{"formula": "In3GaTeSe2S", "sg": "P2/m", "case": "+1.5% [100]/[010] shear strain", "xc": "HSE06+D3", "theoretical electronic band gap [eV]": 1.19}
{"formula": "Ba2AuO2F", "sg": "R-3m", "xc": "HSE06", "theoretical electronic band gap [eV]": 3.60}